Compound; System; Theory; Remark; Result
V_O–N complex near the a-Al₂O₃/a-InGaZnO₄ interface; 5.1 Å into the amorphous Al2O3 from interface 2; TASK; "one site in one model; a metastable level in HSE06; the defect moves or rebonds away from this site; includes a wider rearrangement of the stack; an unsure charge correction; the same calculation in HSE06 missed its lab check"; E(+3/+2) − E_V, with E_V of amorphous InGaZnO₄ 1.10 eV
nitrogen substituting for oxygen together with added hydrogen near the amorphous SiO₂/amorphous InGaZnO₄ interface; 1.3 Å into the amorphous InGaZnO4 from interface 1; TASK; "one site in one model; one charge is only metastable; the glass itself may hold the carrier; the passivant doesn't stay bonded at the defect; includes a wider rearrangement of the stack; an unsure charge correction; its depth differs with its charge; the same calculation in HSE06 missed its lab check"; E(+3/+2) − E_V, with E_V of amorphous InGaZnO₄ -0.02 eV
interstitial O near the interface of amorphous HfO2 on amorphous InGaZnO4; 0.7 Å into the amorphous InGaZnO4 from interface 2, bonded to 1 Hf + 1 In + 1 O at charge +1, bonded to 2 Hf + 1 In at charge -2; HSE06; "one site in one model; this method missed its lab check"; "E(+1/0) − E_V, with E_V of amorphous InGaZnO₄ 1.61 eV; trap level (+1/0) below E_C of a-InGaZnO₄ 1.01 eV; E(+1/0) − E_V, with E_V of amorphous HfO₂ 1.08 eV; trap level (+1/0) below E_C of a-HfO₂ 4.47 eV"